Calculated properties

formula & symmetry & case & functional & remark & result \\
\hline
InAg$_{2}$Zr & P4mm, No. 99 & neutral Ag$_{\mathrm{In}}$ center, 32-atom cell, from the pure elements & hybrid DFT (HSE06) & doubtful: it includes the strain energy of another functional's geometry & formation enthalpy 0.55 eV \\
Cu$_{2}$SiO$_{3}$ & Cmc2$_{1}$, No. 36 & (1 1 0)-oriented surface, 4.7 Å film & hybrid DFT (HSE06) & - & theoretical smallest direct gap 3.070 eV \\